DFT results

Al5PAs4(11-20) surface (R3m), 4.0 Å thin film
functional: DFT (PBE)
mean nearest-neighbour (NN) spacing: 2.384 Å
z_max − z_min of the slab's atomic positions: 2.537 Å
shortest nearest-neighbor distance: 2.303 Å

Zn2SnO4 (zinc orthostannate) (Pbam), (010)-oriented surface, 9.7 Å thin film
functional: DFT (PBE)
surface energy per unit area: 0.4 J/m2